DFT results

crystal & symmetry & method & result \\
\hline
Bi$_3$Ba$_2$ & No. 71 & r2SCAN meta-GGA & degree of elongation of the equilibrium particle shape 1.25; flatness of the minimum-surface-energy crystal shape 1.047; relative area of the most exposed facet family in the Wulff construction 32 %; area-averaged γ of the equilibrium crystal shape (ECS) 0.37 J/m^2; formation energy E$_f$ of 5 nm NPs -0.818 eV per atom; degree of sphericity of the equilibrium crystal habit 0.93 \\
Sc12Ni6Sn & Im-3 & r2SCAN meta-GGA & degree of elongation of the equilibrium particle shape 1; flatness of the minimum-surface-energy crystal shape 1; area-averaged γ of the equilibrium crystal shape (ECS) 1.41 J/m^2; formation energy E$_f$ of 5 nm NPs -0.211 eV per atom; degree of sphericity of the equilibrium crystal habit 0.98; contribution of {100} to the surface area of the equilibrium crystal shape (ECS) 15.8 % \\
Ag₂BeSiSe₄ & I4̄, no. 82 & r2SCAN+rVV10 & degree of elongation of the equilibrium particle shape 1.11; flatness of the minimum-surface-energy crystal shape 1; relative area of the most exposed facet family in the Wulff construction 61 %; area-averaged γ of the equilibrium crystal shape (ECS) 0.53 J/m^2; formation energy E$_f$ of 5 nm NPs -0.372 eV per atom; degree of sphericity of the equilibrium crystal habit 0.93 \\
Pt$_{12}$LaB$_6$ & No. 36 & r2SCAN meta-GGA & degree of elongation of the equilibrium particle shape 1.02; flatness of the minimum-surface-energy crystal shape 1.027; relative area of the most exposed facet family in the Wulff construction 26 %; area-averaged γ of the equilibrium crystal shape (ECS) 1.31 J/m^2; formation energy E$_f$ of 5 nm NPs -0.270 eV per atom; degree of sphericity of the equilibrium crystal habit 0.95 \\
LaIrO4 & P21/c & r2SCAN meta-GGA & degree of elongation of the equilibrium particle shape 1.23; flatness of the minimum-surface-energy crystal shape 1.18; relative area of the most exposed facet family in the Wulff construction 27 %; area-averaged γ of the equilibrium crystal shape (ECS) 0.953 J/m^2; formation energy E$_f$ of 5 nm NPs -1.952 eV per atom; degree of sphericity of the equilibrium crystal habit 0.91 \\
Th$_2$Y & No. 187 & r2SCAN meta-GGA & degree of elongation of the equilibrium particle shape 1; flatness of the minimum-surface-energy crystal shape 1; relative area of the most exposed facet family in the Wulff construction 41 %; area-averaged γ of the equilibrium crystal shape (ECS) 1.11 J/m^2; formation energy E$_f$ of 5 nm NPs 0.311 eV per atom; degree of sphericity of the equilibrium crystal habit 0.94 \\
Ta$_4$BaO$_6$ & No. 123 & r2SCAN meta-GGA & degree of elongation of the equilibrium particle shape 1; flatness of the minimum-surface-energy crystal shape 1.259; relative area of the most exposed facet family in the Wulff construction 37 %; area-averaged γ of the equilibrium crystal shape (ECS) 1.50 J/m^2; formation energy E$_f$ of 5 nm NPs -2.502 eV per atom \\
VCaO$_2$ & No. 166 & r2SCAN meta-GGA & degree of elongation of the equilibrium particle shape 1; flatness of the minimum-surface-energy crystal shape 1.02; area-averaged γ of the equilibrium crystal shape (ECS) 1.03 J/m^2; formation energy E$_f$ of 5 nm NPs -2.608 eV per atom \\
WRa$_3$N$_4$ & No. 61 & r2SCAN meta-GGA & degree of elongation of the equilibrium particle shape 1.1; flatness of the minimum-surface-energy crystal shape 1.149; area-averaged γ of the equilibrium crystal shape (ECS) 0.57 J/m^2; formation energy E$_f$ of 5 nm NPs -0.865 eV per atom \\
Al$_2$Co$_3$B$_2$ & No. 65 & r2SCAN meta-GGA & degree of elongation of the equilibrium particle shape 1.09; flatness of the minimum-surface-energy crystal shape 1.1; relative area of the most exposed facet family in the Wulff construction 48 %; area-averaged γ of the equilibrium crystal shape (ECS) 1.853 J/m^2; formation energy E$_f$ of 5 nm NPs -0.197 eV per atom; degree of sphericity of the equilibrium crystal habit 0.92 \\
defect chalcopyrite In$_2$HgSe$_4$ & - & r2SCAN+rVV10 & degree of elongation of the equilibrium particle shape 1.129; flatness of the minimum-surface-energy crystal shape 1; relative area of the most exposed facet family in the Wulff construction 46 %; area-averaged γ of the equilibrium crystal shape (ECS) 0.55 J/m^2; formation energy E$_f$ of 5 nm NPs -0.452 eV per atom; degree of sphericity of the equilibrium crystal habit 0.94 \\
Ti$_5$ZrN$_4$ & No. 12 & r2SCAN meta-GGA & degree of elongation of the equilibrium particle shape 1.01; flatness of the minimum-surface-energy crystal shape 1.02; relative area of the most exposed facet family in the Wulff construction 65 %; area-averaged γ of the equilibrium crystal shape (ECS) 1.704 J/m^2; formation energy E$_f$ of 5 nm NPs -1.400 eV per atom; degree of sphericity of the equilibrium crystal habit 0.81 \\